Simulation summary

SnPt2S2Se4 [P3m1], neutral vacancy on the Se sublattice (site 4 of 4), 36-atom supercell, elemental reference states; r2SCAN+D3(BJ)-ATM (remark: doubtful: it includes the strain energy of another functional's geometry); ΔE_f: 2.05 eV
Ca3LaSn12 [P4/mmm], neutral antisite La on the Ca sublattice (site 1 of 2), 32-atom supercell, elemental reference states; OFR2 (remark: doubtful: it includes the strain energy of another functional's geometry); ΔE_f: -0.88 eV
Na5GaGe2 [P21/m], neutral Ga-on-Na antisite (12-fold site), 32-atom cell, from the pure elements; r²SCAN; ΔE_f: 1.01 eV
Y8GaGe3Te4 [R-3m], neutral antisite Te on the Y sublattice (next to 3 Ge and 3 Te), 32-atom supercell, elemental reference states; LDA (remark: doubtful: it includes the strain energy of another functional's geometry); ΔE_f: 2.41 eV